First-principles data

| crystal | system | method | remark | result |
|---|---|---|---|---|
| reaction Al(Me-amd)(CH3)* → Al(CH3)* + Me-amd* on Ru(10-15) | Me-amd: N,N'-dimethylacetamidinate | rev-vdW-DF2 | this method puts whole depositions too far uphill | reaction energy with each species adsorbed separately -0.37 eV |
| surface reaction H2_ads + Br_ads → HBr_ads + H_ads on Mo(321) | - | RPBE//rev-vdW-DF2 | not checked against measurements | reaction energy with each species adsorbed separately 1.67 eV |
| bare TiN(100) | reaction Ru(EtCp)2 → C14H17Ru* + H* (by C-H scission, on the surface's metal atoms; Ru(EtCp)2 = bis(ethylcyclopentadienyl)ruthenium) at a full inhibitor layer of butylamine (bound by BuNH2 → C4H10N* + ½ H2; 5.6 per nm²), 1.78 nm² cell | r²SCAN+rVV10 | not checked against measurements; other bonds change too | reaction energy with the products still adsorbed, referenced to the separated reactants 1.89 eV |
| a-Al2O3 with an OH site density of 7.2 sites/nm² | reaction [C6H6N]* + Mo(NtBu)2(NMe2)2 → NMe2* + [C6H6N]Mo(NtBu)2(NMe2) (Mo(NtBu)2(NMe2)2 = bis(tert-butylimido)bis(dimethylamido)molybdenum) at a full inhibitor layer of aniline (bound by aniline + OH* → C6H6N* + H2O; 4.5 per nm²), cell footprint 1.11 nm² | optB88-vdW//r²SCAN+rVV10 | not checked against measurements; a surface atom is drawn up, over an unknown barrier; one patch of a glass that a learned potential made; the slab has a lower form | reaction energy from the separated reactants to the separated products 3.37 eV |
| reaction SiBr* → Br* + Si* on Si-terminated TiSi(210) (axes b < c < a) | - | optB88-vdW//rev-vdW-DF2 | not checked against measurements | reaction energy with each species adsorbed separately -0.24 eV |
| bare (100)-oriented Si0.5Ge0.5 surface reconstructed into a p(2×2) pattern of tilted dimers | reaction Ge2H6 → GeH2* + H* + GeH3* (in which further bonds part too), cell footprint 1.22 nm² | HSE06-D3(BJ)//r²SCAN+rVV10 | not checked against measurements; one random arrangement of the alloy; other bonds change too | reaction energy with the products still adsorbed, referenced to the separated reactants -2.36 eV |
| bare W(110) | reaction Si(OH)(OtBu)3 → Si(OtBu)3* + OH* (Si(OH)(OtBu)3 = tris(tert-butoxy)(hydroxy)silane), 1.13 nm² cell | optB88-vdW//r²SCAN+rVV10 | not checked against measurements | reaction energy with the products still adsorbed, referenced to the separated reactants -2.20 eV |
| dissociation of adsorbed CH3CH2C into adsorbed CH3CHC and H on Mo/Si-terminated tetragonal MoSi2(110) | - | rev-vdW-DF2 | not checked against measurements | reaction energy with each species adsorbed separately 0.33 eV |
| hydroxylated ZrO2(-111) in the monoclinic phase, with 4.5 bridging OH/nm² | reaction [C4H8O]H* + Hf(NMe2)4 → [C4H8O]Hf(NMe2)3* + HNMe2 (Hf(NMe2)4 = tetrakis(dimethylamido)hafnium) at a full inhibitor layer of butanal (bound by butanal + H* → C4H9O*; 3.0 per nm²), cell footprint 1.33 nm² | optB88-vdW//r²SCAN+rVV10 | not checked against measurements | reaction energy with the products still adsorbed, referenced to the separated reactants -1.42 eV; reaction energy from the separated reactants to the separated products -0.63 eV |
| the reaction C2H2* → CHC* + H* on Rh(111) precovered with 4.0 CH3C per nm² | 1.01 nm² cell | optB88-vdW//rev-vdW-DF2 | not checked against measurements | reaction energy with each species adsorbed separately 0.37 eV |
| biaxially strained H-covered Si(001)-(2×1), ε = −1.5% | reaction H* + H* → H2(g) (recombinative desorption) at the two atoms of one dimer (Si-H and Si-H), cell cross-section 2.29 nm² parallel to the surface | ωB97M-V//r²SCAN+rVV10 | not checked against measurements | energy change of reaction, final state = separated products 2.37 eV; reaction energy to the adsorbed products, before desorption 2.28 eV; E_des (product) 0.09 eV |
| elementary step *SiH2Cl → *SiHCl + *H on the Ni/Si-terminated (010) facet of NiSi in the cell setting with b < a < c | - | RPBE//rev-vdW-DF2 | not checked against measurements | reaction energy with each species adsorbed separately -0.68 eV |